Simulation summary

baddeleyite-type HfO₂, nearest-neighbor S_O–Ta_Hf pair, charge-state-specific ground-state geometry | r2SCAN (remark: not checked against measurements) | relaxation volume (charge 0): 2.3 Å³
reaction AlI3* → AlI2* + I* on Al-terminated θ-CuAl2(001) precovered with 3.8 (Cp) per nm², cell cross-section 1.83 nm^2 | rev-vdW-DF2 (remark: this method missed its lab check on clean surfaces' barriers; the surface itself rearranges; the search may have missed a lower arrangement of the layer; no saddle, and the path may rise further) | energy of the proposed path's top above the adsorbed reactant: 1.70 eV
amorphous Ga-Zn-O with Ga:Zn = 2:1, O atom (bonded to 2 Ga and 1 Zn; 3.72 Å from the defect) at interstitial H (charge -1; as a hydroxyl; nearest metals Ga at 2.4 Å, Ga at 2.4 Å, Ga at 2.6 Å, Ga at 2.9 Å and Ga at 3.0 Å) | HSE06 on r2SCAN geometries (remark: such values missed their lab check; a learned potential made the glass; metals trap two of the electrons; includes a lasting rearrangement of the glass) | quadrupole coupling C_Q of ¹⁷O: 5.96 MHz
N occupying the oxygen site in amorphous 2:1:3 In-Ga-Zn oxide, at an O site that in the defect-free host had Ga at 1.86 Å, Zn at 1.95 Å and Ga at 1.95 Å | r2SCAN (remark: a learned potential made the glass; not checked against measurements, and a related check on crystals missed; a single hole may be bound too weakly; one site in one model) | effective correlation energy U: -0.56 eV
monoclinic Ga₂O₃, nearest-neighbor Al_Ga–v_O pair, 3 Ga around the O site (mean 1.91 Å) and 6 O around the Ga site (mean 2.00 Å), M = 1 μ_B for charge +1, 0 μ_B for charge 0, charge 0 in its metastable form | HSE06 (remark: one charge is never the lowest (negative U); the pair isn't bound at some charges; such energies were too low in their lab check) | vertical emission energy if radiative (electron capture at charge +1): 0.14 eV | vertical photoionization energy (electron release from charge 0): 3.22 eV
the aqueous cleavage of the V-O bond of VO(OH)2-OVO(OH)2 (a cluster model of V2O5) by H3PO4, 3 further explicit waters, etchant at 1 mol/L, a path on which the metal first binds the new group | LC-ωPBE-D3(BJ)/SMD//B3LYP-D4 (remark: this method missed its lab check; in ωB97M-V/SMD it lies below a neighboring minimum, so is no barrier from that side; includes the metal's uptake of water; the metal may hold too few waters; forms with a further bridge, which can be much lower, were left out) | Gibbs energy of the first transition state relative to the separated reactants (V-O forms, 25 °C): 31.8 kJ/mol
the gas-phase reaction Ti(SiMe3)(OMe)3 → Ti(OMe)3 + SiMe3 | a collision-limit estimate on CCSD(T)//PBE0-D3(BJ) (remark: not checked against measurements) | log10 of an upper bound on the high-pressure rate constant in s⁻¹ (200 °C): -3.1 | log10 of an upper bound on the high-pressure rate constant in s⁻¹ (300 °C): 0.9 | log10 of an upper bound on the high-pressure rate constant in s⁻¹ (400 °C): 3.8
amorphous In-Zn-O with In:Zn = 1:2, O atom (bonded to 1 In and 3 Zn; 3.71 Å from the defect) at interstitial H (charge -1; as H on metal; nearest metals Zn at 1.7 Å, In at 2.0 Å, Zn at 2.7 Å, In at 2.8 Å and Zn at 2.9 Å) | r2SCAN (remark: such values missed their lab check; a learned potential made the glass; usually not the lowest form at this charge; includes a lasting rearrangement of the glass) | quadrupole coupling C_Q of ¹⁷O: 3.59 MHz | field-gradient asymmetry η: 0.32
Zr single atom on free-standing 1L 1T-PtSe₂ with one V_Pt | HSE06+rVV10 on r2SCAN+rVV10 geometries (remark: the same calculation in r2SCAN+rVV10 missed its lab check; may not be converged; the atom pulls one of the sheet's from its place; a much deeper state that heals the lattice may be missing) | binding energy (at its deepest site, against the free atom, positive if bound): 12.82 eV | energy relative to an adatom on the pristine sheet (at its deepest site): -9.24 eV
Ni_3 cluster supported on a MoTe₂ monolayer, most stable configuration found, no reaction with the surface | r2SCAN+rVV10 (remark: this method missed its lab check; an atom lies within the surface; rests on an intact structure that is metastable against reacting with the surface; the flat form isn't level) | energy per atom relative to the bulk metal: 1.11 eV | binding energy per atom against free atoms (positive if bound): 3.74 eV
amorphous In-Ga-O with In:Ga = 3:1, O atom (bonded to 3 Ga; to 4 Ga without the defect; 3.72 Å from the defect) at interstitial H (charge -1; as a hydroxyl; nearest metals Ga at 2.4 Å, In at 2.6 Å, In at 2.7 Å, In at 2.8 Å and In at 2.9 Å) | r2SCAN (remark: such values missed their lab check; a learned potential made the glass; metals trap two of the electrons, and in HSE06 such forms are almost never as stable as charge +1; includes a lasting rearrangement of the glass) | quadrupole coupling C_Q of ¹⁷O: 3.19 MHz | field-gradient asymmetry η: 0.31
monoclinic ZrO₂, point defect S_O, charge +3, spin 1/2, on the O site with 3 Zr at a mean 2.09 Å, about C1 symmetry, nucleus: O with 3 Zr at 2.06 to 2.17 Å, 2.54 Å from the atom with the most spin | PBEsol on HSE06 geometries (remark: this charge is never the stable one) | isotropic ¹⁷O hyperfine coupling a: -11.0 MHz | axial ¹⁷O hyperfine coupling b (A∥ = a + 2b): -14.5 MHz | quadrupole coupling eQVzz/h of ¹⁷O: -1.29 MHz | net spin on the atom (in its Voronoi cell): 0.094 electrons